Calculated properties

| Compound | Symmetry | Method | Remark | Energy of mixing from CsSnI3 and CsPbI3 in the Pm-3m structure [meV/atom] |
|---|---|---|---|---|
| Cs4SnPb3I12 (cesium tin lead iodide) | Im-3m | GGA-PBEsol | doubtful: the cell and its end members may not have kept one structure | 0.631 |
| Cs2SnPbI6 (cesium tin lead iodide) | P4/mmm | PET-MAD-S 1.6 (machine-learned potential) | - | 1.944 |